Computed values

compound & space group & case & method & remark & result \\
\hline
TiHf2NbO8 & Pmmm & -2.4% biaxial strain in the (100) plane & SevenNet-0 (machine-learned potential) & - & strain energy per atom 13.19 meV per atom; mean biaxial stress (tension positive) -7.446 GPa \\
Sc3Al2N5 & R-3m & -1.5% uniaxial strain along [0001] & PET-MAD-S 1.6 (machine-learned potential) & - & strain energy per atom 3.493 meV per atom; tension-positive uniaxial stress -7.471 GPa \\
Bi$_{2}$MnSr & I$\bar{4}$m2, No. 119 & +1.5% strain applied along the [110] axis & MACE-MPA-0 (machine-learned potential) & - & strain energy per atom 0.963 meV per atom; tension-positive uniaxial stress 0.672 GPa \\
alpha-AlLiO$_{2}$ & - & +0.5% (0001) biaxial strain & rigid-ion Morse (force field) & - & strain energy per atom 0.641 meV per atom; mean biaxial stress (tension positive) 2.563 GPa \\
HfSiSe & P4/nmm & +1% biaxial strain in the (001) plane & DFT (PBEsol) & doubtful & strain energy per atom 1.941 meV per atom \\
ZnBeSTe & Cm, No. 8 & -1.6% (001) biaxial strain & r2SCAN meta-GGA & - & strain energy per atom 4.281 meV per atom; mean biaxial stress (tension positive) -2.005 GPa \\
CoPd3Cu2Sn6 & P-3m1 & -3% uniaxial strain along [0001], other dimensions held & r2SCAN meta-GGA & - & strain energy per atom 9.510 meV per atom; tension-positive uniaxial stress -5.946 GPa \\
As2Te3 & - & sheet, +0.75% uniaxial strain along a shortest lattice vector & PET-MAD-S 1.6+D3(BJ) (machine-learned potential) & - & strain energy per atom 0.233 meV per atom; uniaxial stress (tension positive) 0.241 N/m \\
TaAgO$_{3}$ & R$\bar{3}$c, No. 167 & +3% strain applied along the [1$\bar{1}$00] axis & DFT (PBEsol) & - & strain energy per atom 0.075 meV per atom; tension-positive uniaxial stress 0.602 GPa \\
AlInCu$_{2}$O$_{4}$ & Imm2, No. 44 & -1% (100) biaxial strain & SevenNet-l3i5+D3(BJ) (machine-learned potential) & - & strain energy per atom 2.805 meV per atom; mean biaxial stress (tension positive) -3.826 GPa \\
Ga$_{2}$AsSb & P3m1, No. 156 & +2% (0001) biaxial strain & rSCAN & doubtful: it includes the strain energy of another functional's geometry & strain energy per atom 20.76 meV per atom \\
Zr$_{2}$PbBaO$_{6}$ & Pmm2, No. 25 & +2% (001) biaxial strain & LAK & - & strain energy per atom 9.245 meV per atom; mean biaxial stress (tension positive) 5.048 GPa \\